| Crystal | Space group | Case | Method | Substitution energy [eV] |
|---|---|---|---|---|
| Ir₅La₂B₄ | Fmmm, no. 69 | Ru(Ir) defect (site 2 of 3), 1 in 15 | r2SCAN meta-GGA | 0.01 |